{"formula": "clean Si(100)-p(2×2) with buckled dimers vs. amorphous SiO2 with 4.1 OH/nm²", "case": "initial uptake of (tert-butyl)phosphine with no inhibitor, precursor at 10 Pa", "xc": "transition-state theory on r2SCAN+rVV10 (no better than guessing on published processes)", "remark": "this method missed its lab check on sticking probabilities; first steps on ideal surfaces, not a film's selectivity; one patch of a glass that a learned potential made; the limits are for a further step that takes 1 s or no time; the slab has a lower form; this approach missed its lab check on selectivity; uptake on SiO2 may be too low; uptake on bare Si may be too low", "lower limit of log10 of the uptake rate on bare Si over that on SiO2 (400 °C)": 18.1, "lower limit of log10 of the uptake rate on bare Si over that on SiO2 (500 °C)": 14.4, "lower limit of log10 of the uptake rate on bare Si over that on SiO2 (600 °C)": 12.1, "upper limit of log10 of the uptake rate on bare Si over that on SiO2 (400 °C)": 20.1, "upper limit of log10 of the uptake rate on bare Si over that on SiO2 (500 °C)": 18.5, "upper limit of log10 of the uptake rate on bare Si over that on SiO2 (600 °C)": 17.0}